## cubic MgTe2(100)/cubic PbTe(100) heterojunction
r²SCAN+rVV10 with HSE06 band edges results
hole barrier from MgTe2 into PbTe: -0.654 eV
electron barrier from PbTe into MgTe2: 0.703 eV

## Amm2 BaTiO3(100) on I4/mmm SnF4(001)
r²SCAN+rVV10 with HSE06 band edges results
hole barrier from BaTiO3 into SnF4: 4.27 eV
electron barrier from SnF4 into BaTiO3: 2.24 eV